Simulation summary

Within PBEsol, neutral Zr on the Hf site (Zr(Hf)) (site 1 of 3) in CHfNZr [No. 156] (36-atom cell, chemical potentials of the pure elements) is found to have a formation enthalpy of 0.04 eV.

the CuHfSc(110) surface [No. 107] (film 4.4 angstroms in thickness) was studied in HSE06, where its calculated energy gap equals 0.00 eV.

Within HISS+SOC, the AgPt4(110) surface [No. 87] (film 13.3 angstroms in thickness) is found to have a D(E) averaged from about 0.2 eV below to about 0.2 eV above EF of 0.658 states/eV per atom.

Within PBEsol, a neutral P vacancy (V(P)) (site 1 of 2) in Au2Cs3KP2 [No. 6] (32-atom cell, chemical potentials of the pure elements) is found to have a formation enthalpy of 2.52 eV.

Within PBEsol, a neutral Mo vacancy (V(Mo)) (site 1 of 2) in Ir5Mo2Pt [No. 38] (supercell size: 32 atoms) is found to have a D(E) averaged from about 0.4 eV below to about 0.4 eV above EF of 0.647 states/eV per atom.

A neutral N vacancy (V(N)) in C6Cd2N6Os [No. 162] (30-atom cell, chemical potentials of the pure elements) was studied in SCAN+rVV10 (remark: doubtful: it includes the strain energy of another functional's geometry), where its formation enthalpy equals 4.71 eV.

Within LDA, a neutral Rh vacancy (V(Rh)) (next to 2 Ni and 10 Rh) in NiRh7 [No. 225] (supercell size: 32 atoms) is found to have a D(E) averaged from about 0.4 eV below to about 0.4 eV above EF of 1.575 states/eV per atom.

Within r2SCAN, the MoTaW5(010) surface [No. 42] (film 11.2 angstroms in thickness) is found to have a D(E) averaged from about 0.2 eV below to about 0.2 eV above EF of 0.588 states/eV per atom.

Within vdW-DF-C09, a neutral Au vacancy (V(Au)) (site 1 of 2) in Au5Ca8Pd [No. 82] (supercell size: 28 atoms) is found to have a D(E) averaged from about 0.4 eV below to about 0.4 eV above EF of 0.544 states/eV per atom.

Within HSE12, a thin (110)-oriented layer of LaNi3Zn2 (ca. 12 Å thick, in the ordered crystal's own setting, outermost Ni sites occupied by Cu) is found to have a D(E) averaged from about 0.2 eV below to about 0.2 eV above EF of 0.244 states/eV per atom.

Cs3CuF6 [No. 2] was studied in PBEsol, where its maximum spin magnetic moment on a single atom equals 1.113 Bohr magnetons.

the BCuIr(010) surface [No. 43] (film 9.9 angstroms in thickness) was studied in LDA, where its D(E) averaged from about 0.2 eV below to about 0.2 eV above EF equals 0.292 states/eV per atom.

Pd5Sc4Zr [No. 123] was studied in MACE-MPA-0 (machine-learned potential), where its G_VRH equals 29.71 GPa, its VRH Young's modulus equals 81.41 GPa, its elastic stiffness coefficient c11 equals 128.2 GPa, its elastic stiffness coefficient c12 equals 83.93 GPa, its elastic stiffness coefficient c13 equals 95.25 GPa and its elastic stiffness coefficient c33 equals 139.2 GPa.

Within HSE06, Bi on the Sn site (Bi(Sn)) in a sheet of S4SnZr (1 out of 6) (remark: doubtful: the cell isn't fully relaxed) is found to have a substitution energy of 1.33 eV.

Within HSE06, the PdSe6Zr2(100) surface [No. 12] (film 9.9 angstroms in thickness) (remark: doubtful: this k-mesh is coarse for a metal) is found to have a valence band maximum below the vacuum level of 5.11 eV.

Within MS-B86bl, Al5Mo2Ni [No. 123] is found to have a D(E) averaged from about 0.4 eV below to about 0.4 eV above EF of 0.640 states/eV per atom.